Computed values

When Ti$_{3}$Ge in #82 is calculated with r²SCAN+Gutzwiller, the m*/m$_{band}$ (Gutzwiller approximation) is 1.10, the γ per f.u. (Gutzwiller) is 9.6 mJ/(mol K²) and the RMS local magnetic moment along one axis on the most magnetic site (Gutzwiller approximation) is 1.58 μB.